DFT results

With DFT-HSE06, we obtain for a (110)-oriented tetragonal Nb₂RhCo surface in P4/mmm, tetragonal (5.9 Å film) (remark: doubtful: it includes the strain energy of another functional's geometry) a surface formation energy of 2.6 J/m2.

With DFT-PBEsol, we obtain for the (010) surface of Be2HgZnSe4 in Cm (9.7 Å film) a surface formation energy of 0.3 J/m2.

Calculations on a (110)-oriented tetragonal Ta₅W₄Al surface in P4/mmm, tetragonal (6.9 Å film) with PET-OMat-S (machine-learned potential) yield a surface formation energy of 2.6 J/m2.

With r2SCAN+SOC, we obtain for a (110)-oriented cubic TiRuRhIn surface in F-43m, cubic (4.4 Å film) (remark: doubtful: it includes the strain energy of another functional's geometry) a surface formation energy of 1.8 J/m2.

Calculations on a (11-20)-oriented rhombohedral Sc₂InSe surface in R-3m, rhombohedral (5.4 Å film) with mBEEF (remark: doubtful: it includes the strain energy of another functional's geometry) yield a surface formation energy of 1.0 J/m2.

Calculations on a (100)-oriented monoclinic LaAuO₃ surface in P2₁/m, monoclinic (15.3 Å film) with DFT-HSE06 yield a surface formation energy of 0.6 J/m2.

With HSE12s, we obtain for a (010)-oriented orthorhombic IrNi₅Zn₆ surface in Cmmm, orthorhombic (18.3 Å film) (remark: doubtful: it includes the strain energy of another functional's geometry) a surface formation energy of 1.6 J/m2.

Calculations on a (100)-oriented tetragonal Ir₄CuGa₃ surface in I4/mmm, tetragonal (8.5 Å film) with HISS (remark: doubtful: it includes the strain energy of another functional's geometry) yield a surface formation energy of 2.2 J/m2.

Calculations on a (100)-oriented orthorhombic In₅PAs₂Sb₂ surface in Imm2, orthorhombic (6.6 Å film) with r2SCAN+SOC (remark: doubtful: it includes the strain energy of another functional's geometry) yield a surface formation energy of 0.6 J/m2.

Calculations on a (10-10)-oriented hexagonal Sc₂FeCo₃ surface in P6₃/mmc, hexagonal (12.6 Å film) with DFT-r2SCAN (remark: doubtful) yield a surface formation energy of 2.0 J/m2.

With HSE03, we obtain for a (100)-oriented tetragonal RaMnSbF surface in P4/nmm, tetragonal (9.0 Å film) (remark: not the ground state; doubtful: it includes the strain energy of another functional's geometry) a surface formation energy of 1.0 J/m2.

With DFT-r2SCAN, we obtain for a (110)-oriented tetragonal Ba₂Cd surface in I4/mmm, tetragonal (17.8 Å film) a surface formation energy of 0.4 J/m2.

Calculations on a (110)-oriented tetragonal Ag₉Cu surface in P4/m, tetragonal (13.5 Å film) with HISS (remark: doubtful: it includes the strain energy of another functional's geometry) yield a surface formation energy of 1.0 J/m2.

With SevenNet-0 (machine-learned potential), we obtain for a (001)-oriented LiVSi₂O₆ pyroxene surface (7.4 Å film) a surface formation energy of 1.1 J/m2.

Calculations on a (110)-oriented cubic Mn₃Co surface in Fm-3m, cubic (7.9 Å film) with PET-OMat-S (machine-learned potential) yield a surface formation energy of 2.3 J/m2.

With DFT (LDA), we obtain for a (100)-oriented monoclinic PtPd₂Ag₆ surface in C2/m, monoclinic (16.9 Å film) (remark: doubtful: it includes the strain energy of another functional's geometry) a surface formation energy of 1.7 J/m2.